Ti₃Nb₂HfN₆ (P312), same cell size and shape as HfNb₂Mo₃N₆ | r²SCAN-L | density of states within about 0.4 eV of the Fermi level: 0.531 states/eV per atom
TiVIr2O8 (Immm) | r²SCAN | density of states within about 0.4 eV of the Fermi level: 0.404 states/eV per atom | spin polarisation near the Fermi level: 21.97 % | largest spin moment on one atom: 0.822 μB
TiCoPtAl (F222) | HSE (remark: doubtful: the average over energy may be far from the value at the Fermi level itself, and can even change the other way) | density of states within about 0.4 eV of the Fermi level: 0.129 states/eV per atom
Y2BiO2 (I4/mmm) | HSE12s | density of states within about 0.4 eV of the Fermi level: 0.105 states/eV per atom